Computed values

[GGA-PBEsol] Al2PtPd (space group P4/mmm): ρ_calc = 10.39 g/cm3, average nearest-neighbor distance ⟨dNN⟩ = 2.642 Å, lattice parameter along the a axis = 3.065 Å, cell parameter along the c axis = 6.047 Å, average Al-site bond length (12 nearest neighbors) = 2.777 Å
[r²SCAN] rhombohedral Cu5Pb (space group R32): softest optical mode frequency at q = 0 (negative if unstable) = 29.59 cm⁻¹
[LDA] trigonal KNaZn2As2 (space group P-3m1): electron effective mass = 0.06 mₑ
[MACE-MPA-0 (machine-learned potential)] trigonal ReVS3Se (space group P3m1) (remark: doubtful: it includes the strain energy of another functional's geometry): E_f = -0.52 eV atom⁻¹
[PET-MAD-S 1.6 (machine-learned potential)] monoclinic Cs2K2GaI5 (space group C2): volume per atom = 49.2 Å3/atom
[r²SCAN] trigonal Ni2HfAs2 (space group P-3m1): DOS within ~0.2 eV of EF = 0.548 states/eV per atom
[HSE] Hg2SnGeAs2P2 (space group C2): ΔE_mix vs. I-4 Hg2SnGeP4 and I-4 Hg2SnGeAs4 = 7.971 meV atom⁻¹
[LDA] hexagonal Rh3Al (space group P6_3/mmc): volume per atom = 13.3 Å3/atom